Computed values

DD-r²SCANH run on Ba₂CaS₃ [P-3m1], lanthanum incorporated on the barium sublattice, dopant: La, 25% (remark: doubtful) finished: cell spin magnetic moment = 0.125 μ_B, highest spin magnetic moment among all atomic sites = 0.038 μ_B
HSE06 run on Cu4Mg2SiGeSe7S [Pm] finished: calculated electronic band gap = 1.62 eV
B3PW91 run on CdZnSiO4 [Cm], neutral Cd vacancy (6-fold site), 28-atom cell finished: calculated largest spacing between adjacent energy levels near the Fermi level = 2.476 eV, highest spin magnetic moment among all atomic sites = 0.307 μ_B
LDA run on Ti3Ni [Pm-3n], Zn substituting for Ni, 1 in 8 finished: N(E) within ~0.4 eV of E_F = 1.324 states/eV per atom
HSE06 run on Ti₃Mo₂Zn, (101) thin film, ~9 Å thick ({310} of the parent cubic lattice), outermost Ti replaced by Zr finished: vacuum work function = 3.16 eV
HSE06 run on Nb2TaV2Al [C2/m] finished: N(E) within ~0.4 eV of E_F = 0.746 states/eV per atom
HSE06 run on Mg₃Y₃CuGe₂(10-10) surface [P-62m], film thickness 12.4 Å finished: vacuum work function = 3.00 eV
PBEsol run on Ca₃Ga₄Al₂(0 1 0) surface [C2/m], film thickness 6.6 Å finished: calculated electronic band gap = 0.00 eV
PBEsol run on MgPd₂As(0 0 1) surface [Cmcm], film thickness 7.2 Å finished: vacuum work function = 4.38 eV
PET-OMat-S (machine-learned potential) run on Mg5Rh6Te [Cmmm] finished: lowest optical phonon frequency at Γ (imaginary shown as negative) = 94.48 cm-1
PBEsol run on Ru₃Pt₂Ag [Cm] (remark: without LO-TO splitting) finished: highest Γ-point phonon frequency = 235 cm-1
r²SCAN run on Ni [Fm-3m], Zr substituting for Ni, 1 in 27 (remark: doubtful) finished: energy of substitution = -0.53 eV
HSE06 run on PtTa₂Se₆, neutral selenium vacancy (site 1 of 3) in a sheet, cell size N_atoms = 27 finished: N(E) within ~0.4 eV of E_F = 0.115 states/eV per atom
r²SCAN+rVV10+SOC run on SrPd₂GaSi [P4/nmm], antimony incorporated on the silicon sublattice, 1 out of 8 finished: N(E) within ~0.4 eV of E_F = 0.516 states/eV per atom
HSE06 run on ordered Sr₀.₂Ca₀.₈O(0 1 0) surface [C2/m], film thickness 3.4 Å finished: calculated electronic band gap = 3.35 eV
r²SCAN run on FeIn₂Se₄ [I-42m] finished: length of lattice vector a = 5.811 Å, lattice constant c = 11.57 Å, mass density = 5.109 g/cm³, average distance from each atom to its closest neighbor = 2.498 Å, shortest interatomic distance = 2.454 Å
PBEsol run on Rh₂Co₃(10-11) surface [R-3m], film thickness 4.5 Å finished: net magnetic moment μ = 1.33 μB per atom
SevenNet-0+D3(BJ) (machine-learned potential) run on YSI [Pmmn], sheet, 2 layers finished: cleavage energy = 0.23 J m-2
optB88-vdW run on Pt₃Ag [I4/mmm] finished: N(E) within ~0.4 eV of E_F = 1.098 states/eV per atom
HSE06 run on YScInN₃ [Pmmn] finished: calculated electronic band gap = 2.26 eV
PBEsol run on Pd₉NiSn₂ [P4/mmm], aluminum incorporated on the tin sublattice, 1 out of 4 (remark: doubtful: the cells may be in different spin or electronic states, so their differences needn't come from the stated change) finished: cell spin magnetic moment = 0.025 μ_B
PET-OMAD-S (machine-learned potential) run on KTiPSe₅(0 0 1) surface [C2/m], film thickness 13.1 Å finished: γ_surf = 0.05 J m-2
AM05 run on RhAl3 [P63/mmc], Ni substituting for Al (3-fold site), 1 in 24 (remark: doubtful: it includes the strain energy of another functional's geometry) finished: energy of substitution = 0.09 eV
optB86b-vdW run on ZrRhPdAl [I-4m2] finished: N(E) within ~0.2 eV of E_F = 0.456 states/eV per atom, average v_F = 2.432 10⁵ m/s
r²SCAN+rVV10 run on W₂SnS₅Te [Cm] finished: length of lattice vector a = 17.26 Å, b = 3.341 Å, lattice constant c = 7.174 Å, mass density = 6.573 g/cm³, average distance from each atom to its closest neighbor = 2.471 Å, angle between the a and c axes of the conventional cell = 109.0 degrees
PBEsol run on A15 Nb₃Al [Pm-3n], magnesium incorporated on the aluminum sublattice, 1 out of 16 finished: N(E) within ~0.4 eV of E_F = 1.244 states/eV per atom
LDA run on CuPN₂ [I-42d], scandium incorporated on the copper sublattice, 1 out of 8 (remark: doubtful: it includes the strain energy of another functional's geometry) finished: energy of substitution = 0.11 eV
MVS run on TaPt(0 0 1) surface [Pmma], film thickness 5.0 Å finished: N(E) within ~0.2 eV of E_F = 0.916 states/eV per atom
r²SCAN run on full-Heusler MnCo₂Ge, copper incorporated on the germanium sublattice, 1 out of 8 finished: length of lattice vector a = 5.688 Å, average distance from the dopant site to its 8 nearest neighbors = 2.458 Å, ΔV/V (per-atom volumes) = 0.141 %
HSE06 run on MnNb₂S₆ [C2/m], 2D slab, 1L (remark: not the ground state) finished: vacuum work function = 5.98 eV
PET-MAD-S 1.6 (machine-learned potential) run on Pt₂ZnGa₂ [P-3m1] finished: isotropic shear modulus μ (Hill approximation) = 50.95 GPa, polycrystalline Young's modulus (Hill) = 136.9 GPa, elastic stiffness constant C11 = 199.7 GPa, elastic stiffness constant C12 = 106.7 GPa, elastic stiffness constant C13 = 112.7 GPa, elastic stiffness constant C33 = 260.4 GPa
HSE06 run on Pd2Au3Sn2 [C2/m], (001) surface, 7.7 Å film finished: vacuum work function = 4.52 eV